Simulation summary

| formula | symmetry | system | functional | calculated electronic band gap [eV] |
|---|---|---|---|---|
| CrMo2W(110) surface | P4/mmm | thickness t = 8.7 Å | r²SCAN | 0.00 |
| WHfO4 | I4_1md | - | WC | 0.00 |
| CuSrBaSi2O7 | P2_1 | - | r2SCAN-L | 0.82 |
| NaBe4P3 | C2/m | - | HSE06 | 1.23 |